DFT results

r2SCAN run on MoReC in Pna21 finished: formation energy per atom = 0.08 eV atom⁻¹
r2SCAN run on Ra2 Sn1 in Pnma finished: modulus of elasticity in shear = 11 GPa, Young's modulus = 27 GPa